First-principles data

| crystal | symmetry | case | theory | remark | p-orbital spin population in the atom's PAW sphere [electrons] |
|---|---|---|---|---|---|
| monoclinic HfO2 | - | Ca(Hf)-W(Hf) associate, charge +1, spin 1/2, about C1 symmetry, nucleus: O with 2 Hf at 2.09 to 2.22 Å and 1 Ca at 2.27 Å, with the most spin | HSE06 hybrid DFT | this charge is never the stable one | 0.667 |
| θ-Al2O3 | No. 12 | Ga(Al)-N(O) associate, charge 0, spin 1/2, on the Al site with 4 O at a mean 1.77 Å and the O site with 3 Al at a mean 1.79 Å, about C1 symmetry, nucleus: O with 3 Al at 1.76 to 1.89 Å, 2.6 Å from the atom with the most spin | HSE06 hybrid DFT | - | 0.046 |
| monoclinic ZrO2 | No. 14 | Tc(Zr) center, charge -1, spin 1, about C1 symmetry, nucleus: O with 2 Zr at 2.04 to 2.13 Å and 1 Tc at 2.10 Å, 2.1 Å from the atom with the most spin | HSE06 hybrid DFT | - | 0.009 |
| B1 MgO | - | Ga(Mg)-H(i) associate, charge -1, spin 1/2, about C3v symmetry, nucleus: O with 6 Mg at 2.03 to 2.19 Å and 1 H at 2.09 Å, 3.7 Å from the atom with the most spin | HSE06 hybrid DFT | this charge is never the stable one | 0.018 |
| wurtzite AlN | - | B(Al)-Li(Al) associate, charge 0, spin 1, about C1 symmetry, nucleus: N with 1 B at 1.61 Å, 2 Al at 1.96 to 1.98 Å and 1 Li at 2.33 Å, with the most spin | HSE06 hybrid DFT | - | 0.507 |